First-principles data

With RPA@r²SCAN, we obtain for HfPd₂Cu intermetallic [P4/mmm, no. 123] an E_form of -0.61 eV/atom.
With r2SCAN, we obtain for WPd₈ intermetallic [I4/mmm, no. 139] an E_form of -0.11 eV/atom.
Calculations on the mercury vanadium fluoride HgVF₅ [C2/c, no. 15] with PBE+U yield an E_form of -2.56 eV/atom.
Calculations on Tl₂NbO₃F [I4mm, no. 107] with LAK yield an E_form of -2.38 eV/atom.
With PBEsol, we obtain for Au₂Ni₂In₂BiSb [Pm, no. 6] an E_form of -0.13 eV/atom.
Calculations on MgAg2SiOSe3 [Cm] with OFR2 yield an E_form of -0.78 eV/atom.
Calculations on Rb2AgNbO4 [I-42m] with HSE06 yield an E_form of -1.87 eV/atom.
Calculations on the magnesium nickel carbide MgNiC₂ [P4/nmm, no. 129] with PBEsol yield an E_form of 0.20 eV/atom.
With r2SCAN, we obtain for Zr₂GeSiO₈ [I4̄, no. 82] an E_form of -3.12 eV/atom.
Calculations on the strontium calcium rhodium sulfide Sr₂CaRhS₆ [P2₁/c, no. 14] with PBEsol yield an E_form of -1.31 eV/atom.
Calculations on In2Ga3Sb5 [Cm] with PBEsol yield an E_form of -0.09 eV/atom.
With r2SCAN, we obtain for the strontium tin hydride Sr₂SnH₈ [C2/m, no. 12] an E_form of -0.18 eV/atom.
With MACE-MPA-0 (machine-learned potential), we obtain for the tin cobalt nitride Sn₂CoN₂ [I4/mmm, no. 139] (remark: doubtful: it relaxed to a cell whose proportions differ from the given one's by over 8%) an E_form of 0.41 eV/atom.
With MACE-MPA-0 (machine-learned potential), we obtain for CrPt₆Bi intermetallic [P4/mmm, no. 123] an E_form of -0.13 eV/atom.
Calculations on SrMgPd₂Hg intermetallic [I4̄m2, no. 119] with LDA yield an E_form of -0.55 eV/atom.
With PBEsol, we obtain for Be₂AlGaSi₂P₆ [P1, no. 1] an E_form of -0.39 eV/atom.